Simulation summary

binary-encounter-Bethe (BEB) theory on G0W0 levels//ωB97X-D3(BJ) predicts that gaseous Rh(acac) (name: (acetylacetonato)rhodium) (remark: not checked against measurements; a ground state's spin is unsure; spin-contaminated) has a total cross section for ionization by electron impact at 8 eV of 0.212 Å², a total cross section for ionization by electron impact at 10 eV of 1.48 Å², a total cross section for ionization by electron impact at 12 eV of 2.98 Å², a total cross section for ionization by electron impact at 15 eV of 5.57 Å², a total cross section for ionization by electron impact at 20 eV of 10.6 Å² and a total cross section for ionization by electron impact at 30 eV of 17.5 Å². binary-encounter-Bethe (BEB) theory on G0W0 levels//ωB97X-D3(BJ) predicts that gaseous Rh(NH2)(chd) (name: amido(1,3-cyclohexadiene)rhodium) (remark: not checked against measurements) has a total cross section for ionization by electron impact at 8 eV of 0.0991 Å², a total cross section for ionization by electron impact at 10 eV of 1.29 Å², a total cross section for ionization by electron impact at 12 eV of 2.95 Å², a total cross section for ionization by electron impact at 15 eV of 6.10 Å², a total cross section for ionization by electron impact at 20 eV of 11.7 Å² and a total cross section for ionization by electron impact at 30 eV of 19.3 Å².